DFT results

| Compound | System | Theory | Remark | O K-edge onset energy relative to that of the same atom in the defect-free cell [eV] | Centre-of-gravity shift of the O K-edge absorption spectrum with respect to the same atom in the defect-free cell [eV] |
|---|---|---|---|---|---|
| In-Zn-O in the amorphous phase (In:Zn at. ratio 1:2) | O atom (neighbours Zn at 1.94 Å (which has 4 O), Zn at 1.97 Å (4 O), Zn at 2.00 Å (4 O), In at 2.19 Å (4 O); 3.15 Å from the defect) at an O vacancy (charge 0; the missing O was bonded to 1 In and 3 Zn; nearest metals Zn at 1.6 Å, In at 1.6 Å, Zn at 2.2 Å, Zn at 2.8 Å and In at 3.3 Å) | r2SCAN with half a core hole | such values missed their lab check; a learned potential made the glass; it may ionize in a larger cell | 0.17 | 0.04 |
| InGaZnO₄ (amorphous, low density, 4.75 g/cm³) | O atom (of a hydroxyl; neighbours Ga at 1.89 Å (which has 4 O), In at 2.17 Å (5 O); H at 0.977 Å; 0.98 Å from the defect) at interstitial H (charge +1; as a hydroxyl; nearest metals Ga at 2.5 Å, Ga at 2.7 Å, In at 2.8 Å, Ga at 3.3 Å and Ga at 3.9 Å) | r2SCAN with a full core hole | such values missed their lab check; a learned potential made the glass; includes a lasting rearrangement of the glass | 1.22 | 0.97 |
| amorphous InGaZnO_x (In/Ga/Zn molar ratio 4/1/1) | O atom (neighbours In at 2.19 Å (which has 5 O), In at 2.25 Å (5 O), In at 2.29 Å (5 O), In at 2.32 Å (6 O); 1.68 Å from the defect) at an O vacancy (charge +2; the missing O was bonded to 4 In; nearest metals In at 2.0 Å, In at 2.3 Å, In at 2.5 Å, In at 2.6 Å and In at 3.1 Å) | r2SCAN with half a core hole | such values missed their lab check; a learned potential made the glass; includes a lasting rearrangement of the glass | -0.47 | -0.76 |
| glassy Ga₂O₃ | O atom (neighbours Ga at 1.81 Å (which has 4 O), Ga at 1.86 Å (5 O), Ga at 2.08 Å (4 O); 2.18 Å from the defect) at an O vacancy (charge 0; the missing O was bonded to 3 Ga; nearest metals Ga at 1.4 Å, Ga at 1.7 Å, Ga at 2.3 Å, Ga at 3.0 Å and Ga at 3.6 Å) | r2SCAN with a full core hole | such values missed their lab check; a learned potential made the glass | -0.41 | -0.06 |
| amorphous InGaZnO_x (In/Ga/Zn molar ratio 3/1/2) | O atom (neighbours Zn at 2.02 Å (which has 4 O), Zn at 2.02 Å (4 O), In at 2.08 Å (5 O), In at 2.10 Å (5 O); 2.67 Å from the defect) at an O vacancy (charge +2; the missing O was bonded to 4 In; nearest metals In at 2.0 Å, In at 2.3 Å, In at 2.4 Å, In at 2.4 Å and Ga at 3.3 Å) | r2SCAN with a full core hole | such values missed their lab check; a learned potential made the glass; includes a lasting rearrangement of the glass | -1.44 | 0.17 |
| Ga-Zn-O in the amorphous phase (Ga:Zn at. ratio 5:1) | O atom (neighbours Ga at 1.86 Å (which has 4 O), Ga at 1.90 Å (5 O), Ga at 2.13 Å (5 O), Zn at 2.15 Å (3 O); 3.45 Å from the defect) at an O vacancy (charge 0; the missing O was bonded to 2 Ga and 1 Zn; nearest metals Zn at 1.6 Å, Ga at 1.7 Å, Ga at 1.7 Å, Ga at 3.2 Å and Ga at 3.7 Å) | r2SCAN with half a core hole | such values missed their lab check; a learned potential made the glass | -0.55 | 0.05 |
| amorphous InGaZnO_x (In/Ga/Zn molar ratio 2/1/3) | O atom (neighbours Zn at 1.91 Å (which has 4 O), Ga at 1.91 Å (4 O), Zn at 1.96 Å (4 O), In at 2.26 Å (6 O); 2.78 Å from the defect) at an O vacancy (charge 0; the missing O was bonded to 2 In and 1 Zn; nearest metals In at 2.0 Å, Zn at 2.3 Å, In at 2.6 Å, Zn at 2.6 Å and In at 3.0 Å) | r2SCAN with half a core hole | such values missed their lab check; a learned potential made the glass; it may ionize in a larger cell | -0.62 | -0.22 |
| In-Zn-O in the amorphous phase (In:Zn at. ratio 1:1) | O atom (of a hydroxyl; neighbours Zn at 2.07 Å (which has 4 O), Zn at 2.07 Å (4 O), Zn at 2.07 Å (4 O); H at 0.987 Å; 0.99 Å from the defect) at interstitial H (charge +1; as a hydroxyl; nearest metals Zn at 2.3 Å, Zn at 2.3 Å, Zn at 2.6 Å, Zn at 2.9 Å and In at 3.0 Å) | r2SCAN with a full core hole | such values missed their lab check; a learned potential made the glass | 1.75 | 0.91 |